First-principles data

Within DFT-PBE, MoW2Si6 [C222, orthorhombic] is found to have an a-axis length of 4.612 Å, a b lattice parameter of 7.998 Å, a unit-cell parameter c of 6.633 Å, a density ρ of 8.580 g/cm³, a ⟨dNN⟩ of 2.572 Å and a minimum first-shell coordination distance d_min of W of 2.588 Å.
Within DFT-r2SCAN, GaInO3 [C2/m, monoclinic] is found to have an a-axis length of 11.26 Å, a b lattice parameter of 3.146 Å, a unit-cell parameter c of 6.756 Å, a density ρ of 6.663 g/cm³, a ⟨dNN⟩ of 1.974 Å and a ∠(a, c) of the conventional cell of 104.4 deg.
Within DFT-PBEsol, Al2GaInN4 [Pm, monoclinic] (+1.2% biaxial strain in the (010) plane) is found to have an a-axis length of 5.316 Å, a b lattice parameter of 3.194 Å, a unit-cell parameter c of 5.683 Å, a density ρ of 5.069 g/cm³, a ⟨dNN⟩ of 1.938 Å and a minimum first-shell coordination distance d_min of N of 1.876 Å.
Within DFT (LDA), TaAlPb2O6 [P4/mmm, tetragonal] is found to have an a-axis length of 3.919 Å, a unit-cell parameter c of 7.750 Å, a density ρ of 10.02 g/cm³ and a ⟨dNN⟩ of 2.065 Å.